{"compound": "Hf₂NbTe₆", "space_group": "P-31c", "method": "DFT (r2SCAN)", "remark": "doubtful: it includes the strain energy of another functional's geometry", "E_rel (reference: P-31m ordering, 67% unlike pairs) [meV atom⁻¹]": 0.395}
{"compound": "Ta₅Ag₃", "space_group": "C2/m", "system": "(010) in-plane biaxial strain of +0.8%", "method": "DFT (r2SCAN)", "maximum first-shell bond length around tantalum [Å]": 3.442, "lattice strain Δd/d_0 of the (010) planes [%]": -0.722}
{"compound": "SrCaFePbO6", "space_group": "F-43m", "method": "AM05", "magnetic moment [μB per atom]": 0.35}
{"compound": "RuAuF₆", "space_group": "P-31c", "method": "DFT (r2SCAN)", "mass density [g/cm3]": 5.889, "mean NN distance [Å]": 1.949, "cell length a [Å]": 5.147, "unit-cell edge length c [Å]": 10.13, "average distance from the Au site to its 6 nearest neighbors [Å]": 2.381}
{"compound": "Mn₂NiMg₃", "space_group": "P4/mmm", "method": "vdW-DF-cx", "magnetic moment [μB per atom]": 1.06}
{"compound": "RbFeO₆I", "space_group": "P312", "system": "at a pressure of 10 GPa", "method": "hybrid DFT (HSE06)", "calculated bandgap [eV]": 3.27}
{"compound": "Ag₁₂Sn₂BiSb", "space_group": "I4/mmm", "method": "BEEF-vdW", "remark": "doubtful: it includes the strain energy of another functional's geometry", "formation energy from the elements [eV per atom]": 0.05}
{"compound": "PuCoC₂", "space_group": "Amm2", "method": "PBEsol+SOC", "calculated bandgap [eV]": 0.00}
{"compound": "vysotskite (PdS)", "space_group": "P42/m", "system": "-1.2% uniaxial strain along [100]", "method": "r2SCAN0", "calculated minimum direct band gap [eV]": 1.937, "observed": "unstrained PdS (P42/m): band gap 1.6 eV"}
{"compound": "Zn₄Se₃", "space_group": "R-3m", "method": "rev-vdW-DF2", "N(E) within ~0.2 eV of E_F [states/eV per atom]": 0.418}
{"compound": "Ru3Co4Ga", "space_group": "P4/mmm", "method": "MACE-MPA-0 (machine-learned potential)", "B_0 [GPa]": 215}
{"compound": "Sc₂TiC₂", "space_group": "C2/m", "method": "PET-OMat-S (machine-learned potential)", "formation energy from the elements [eV per atom]": -0.54}